Calculated properties

When CdMnO3 (I4/mcm, tetragonal) is calculated with GGA-PBEsol, the density is 7.056 g/cm³, the mean distance to the nearest neighbour is 1.966 Å, the lattice constant a is 5.228 Å, the lattice constant c is 7.416 Å and the mean distance from the Cd site to its 8 nearest neighbours is 2.455 Å. We ran r²SCAN on GeSnC (P3m1, trigonal) and found that its density is 5.365 g/cm³, its mean distance to the nearest neighbour is 2.214 Å, its lattice constant a is 3.937 Å, its lattice constant c is 9.375 Å and its mean distance from the Sn site to its first shell of neighbours is 2.493 Å. Measurements on BaNbO3 (Pm-3m) find a = 4.085 Å (perovskite, first of two samples, powder diffraction). We ran GGA-PBEsol on cubic BaNbO3 and found that its density is 6.838 g/cm³, its mean distance to the nearest neighbour is 2.205 Å, its lattice constant a is 4.073 Å and its mean distance from the Nb site to its 6 nearest neighbours is 2.036 Å. We ran GGA-PBEsol on Cs2AgSbBr6 (P4/mmm, tetragonal) (P4/mmm configuration, 67% heteroatomic pairs) and found that its density is 4.744 g/cm³ and its mean distance to the nearest neighbour is 2.995 Å. We ran GGA-PBEsol on ScAgV2O6 (I-42m, tetragonal) and found that its density is 5.709 g/cm³, its mean distance to the nearest neighbour is 1.986 Å, its lattice constant a is 5.190 Å, its lattice constant c is 7.575 Å and its mean distance from the V site to its 6 nearest neighbours is 1.912 Å. We ran GGA-PBEsol on Hg2CdSeTe2 (Imm2) and found that its density is 7.253 g/cm³, its mean distance to the nearest neighbour is 2.737 Å, its lattice constant a is 4.519 Å, its lattice constant b is 4.522 Å, its lattice constant c is 19.00 Å and its mean distance from the Cd site to its 4 nearest neighbours is 2.727 Å. When V2O5 (rhombic, Pmmn) is measured, the density is 3.357 g/cm³ (291 K). We ran GGA-PBE on V2O5 (I4/mmm, tetragonal) and found that its density is 2.763 g/cm³, its mean distance to the nearest neighbour is 1.792 Å, its lattice constant a is 4.980 Å, its lattice constant c is 8.814 Å and its mean distance from the V site to its 5 nearest neighbours is 1.805 Å. When La2PtZnGe2 (P-6m2, hexagonal) is calculated with GGA-PBEsol, the density is 8.384 g/cm³, the mean distance to the nearest neighbour is 2.714 Å, the lattice constant a is 4.307 Å, the lattice constant c is 8.426 Å and the mean distance from the Zn site to its 3 nearest neighbours is 2.487 Å. When YZnSn (Ima2, orthorhombic) is calculated with GGA-PBEsol, the density is 6.809 g/cm³, the mean distance to the nearest neighbour is 2.765 Å, the lattice constant a is 4.442 Å, the lattice constant b is 8.449 Å, the lattice constant c is 7.096 Å and the mean distance from the Y site to its 12 nearest neighbours is 3.272 Å. When SrPbZrSnO6 (Pm) is calculated with GGA-PBE, the density is 6.891 g/cm³, the mean distance to the nearest neighbour is 2.168 Å, the lattice constant a is 4.206 Å, the lattice constant b is 4.155 Å, the lattice constant c is 8.283 Å and the β of the conventional cell is 90.17 °. We ran GGA-PBE on Al2AsP (P-4m2, tetragonal) and found that its density is 2.996 g/cm³, its mean distance to the nearest neighbour is 2.418 Å, its lattice constant a is 3.972 Å, its lattice constant c is 5.616 Å and its mean distance from the Al site to its 4 nearest neighbours is 2.433 Å. When Ga3AlP2N2 (P3m1) is calculated with GGA-PBEsol, the density is 4.358 g/cm³, the mean distance to the nearest neighbour is 2.083 Å, the lattice constant a is 3.508 Å, the lattice constant c is 11.66 Å and the mean distance from the N site to its 4 nearest neighbours is 2.059 Å. We ran r²SCAN on Cu2CdZrSe4 (I-42m, tetragonal) and found that its density is 5.465 g/cm³, its mean distance to the nearest neighbour is 2.479 Å, its lattice constant a is 5.859 Å, its lattice constant c is 11.45 Å and its mean distance from the Zr site to its 4 nearest neighbours is 2.557 Å. We ran rVV10 on SnPbSSe (Pmc21, orthorhombic) and found that its density is 6.485 g/cm³, its mean distance to the nearest neighbour is 2.741 Å, its lattice constant a is 4.269 Å, its lattice constant b is 4.402 Å, its lattice constant c is 11.91 Å and its mean distance from the Pb site to its 3 nearest neighbours is 2.909 Å. We ran rev-vdW-DF2 on Zr2Si3C3Sn2 (P3m1, trigonal) and found that its density is 5.433 g/cm³, its mean distance to the nearest neighbour is 2.144 Å, its lattice constant a is 3.194 Å, its lattice constant c is 18.69 Å and its mean distance from the Zr site to its first shell of neighbours is 2.845 Å. When In5N4As (Imm2) is calculated with GGA-PBE, the density is 6.449 g/cm³, the mean distance to the nearest neighbour is 2.237 Å, the lattice constant a is 3.661 Å, the lattice constant b is 18.80 Å, the lattice constant c is 5.276 Å and the mean distance from the N site to its 4 nearest neighbours is 2.211 Å. When Al5P3As2 (R3m, rhombohedral) is calculated with GGA-PBE, the density is 2.864 g/cm³, the mean distance to the nearest neighbour is 2.406 Å, the lattice constant a is 3.956 Å, the lattice constant c is 48.47 Å and the mean distance from the Al site to its 4 nearest neighbours is 2.423 Å. In experiments on unstrained ScAl3 (Pm-3m), the density is 3.032 g/cm³ (X-ray density). When L12 ScAl3 (ε_biax = +1.5% in the (001) plane) is calculated with GGA-PBE, the density is 2.954 g/cm³, the mean distance to the nearest neighbour is 2.914 Å, the shortest distance from Sc to its first shell of neighbours is 2.914 Å, the longest distance from Sc to its first shell of neighbours is 2.947 Å and the strain normal to the (001) plane is -0.745 %. When Na2FBr (Pmmn) is calculated with GGA-PBE, the density is 2.967 g/cm³, the mean distance to the nearest neighbour is 2.509 Å, the lattice constant a is 3.684 Å, the lattice constant b is 5.681 Å, the lattice constant c is 7.747 Å and the mean distance from the Na site to its 7 nearest neighbours is 2.798 Å. We ran GGA-PBEsol on LiPS2 (P-3m1, trigonal) and found that its density is 2.646 g/cm³, its mean distance to the nearest neighbour is 2.487 Å, its lattice constant a is 3.491 Å, its lattice constant c is 6.067 Å and its mean distance from the P site to its 6 nearest neighbours is 2.450 Å. When vacancy-ordered double perovskite Cs2SnI6 (uniaxially strained by +2% along [001]) is calculated with r²SCAN, the density is 4.553 g/cm³, the mean distance to the nearest neighbour is 3.169 Å, the shortest distance from I to its first shell of neighbours is 2.882 Å, the longest distance from I to its first shell of neighbours is 2.896 Å and the mean transverse strain is -0.603 %. We ran GGA-PBE on MgZn3O4 (P3m1, trigonal) and found that its density is 4.783 g/cm³, its mean distance to the nearest neighbour is 1.999 Å, its lattice constant a is 3.279 Å, its lattice constant c is 10.61 Å and its mean distance from the O site to its 4 nearest neighbours is 2.002 Å. We ran GGA-PBEsol on InGaAlP3 (Imm2, orthorhombic) and found that its density is 3.852 g/cm³, its mean distance to the nearest neighbour is 2.397 Å, its lattice constant a is 3.948 Å, its lattice constant b is 3.956 Å, its lattice constant c is 16.81 Å and its mean distance from the P site to its 4 nearest neighbours is 2.424 Å. We ran GGA-PBE on Pb3SnS4 (P4/mmm, tetragonal) and found that its density is 6.775 g/cm³, its mean distance to the nearest neighbour is 2.962 Å, its lattice constant a is 4.217 Å, its lattice constant c is 11.97 Å and its mean distance from the S site to its 6 nearest neighbours is 2.986 Å. Experiment gives PbTe (Fm-3m) a density of 8.16 g/cm³ (300 K). We ran GGA-PBE on zincblende PbTe and found that its density is 5.670 g/cm³, its mean distance to the nearest neighbour is 3.170 Å, its lattice constant a is 7.320 Å and its shortest distance from Pb to another atom is 3.170 Å. We ran GGA-PBEsol on CuPt-ordered In2PAs and found that its density is 5.199 g/cm³, its mean distance to the nearest neighbour is 2.570 Å, its lattice constant a is 4.231 Å, its lattice constant c is 20.74 Å and its shortest distance from In to another atom is 2.549 Å. As measured, Al2O3 (sapphire, R-3c) has a density of 3.98 g/cm³ (293 K). When Al2O3 (P-4m2, tetragonal) is calculated with GGA-PBEsol, the density is 3.314 g/cm³, the mean distance to the nearest neighbour is 1.941 Å, the lattice constant a is 3.289 Å, the lattice constant c is 4.722 Å and the mean distance from the Al site to its 6 nearest neighbours is 1.984 Å. We ran LDA on CoNiSi (F-43m, cubic) and found that its density is 6.734 g/cm³, its mean distance to the nearest neighbour is 2.268 Å, its lattice constant a is 5.238 Å and its mean distance from the Co site to its 4 nearest neighbours is 2.268 Å. We ran GGA-PBEsol on ThFe4Al8 (I4/mmm, tetragonal) and found that its density is 5.890 g/cm³, its mean distance to the nearest neighbour is 2.587 Å, its lattice constant a is 8.711 Å, its lattice constant c is 4.988 Å and its mean distance from the Fe site to its 10 nearest neighbours is 2.564 Å. When TaNbBi2 (Imm2) is calculated with GGA-PBEsol, the density is 12.85 g/cm³, the mean distance to the nearest neighbour is 2.849 Å, the lattice constant a is 3.771 Å, the lattice constant b is 3.830 Å, the lattice constant c is 12.37 Å and the mean distance from the Bi site to its 6 nearest neighbours is 2.855 Å. When K2NiF4-type Sr2HfO4 is calculated with GGA-PBE, the density is 6.388 g/cm³, the mean distance to the nearest neighbour is 2.173 Å, the lattice constant a is 4.115 Å, the lattice constant c is 12.83 Å and the mean distance from the Hf site to its 6 nearest neighbours is 2.072 Å. Measurements on V2S5 (phase not stated) find a density of 3 g/cm³ (specific gravity). When V2S5 (Pmmn, orthorhombic) is calculated with GGA-PBE, the density is 2.190 g/cm³, the mean distance to the nearest neighbour is 2.146 Å, the lattice constant a is 4.330 Å, the lattice constant b is 13.95 Å, the lattice constant c is 6.582 Å and the shortest distance from V to another atom is 2.018 Å.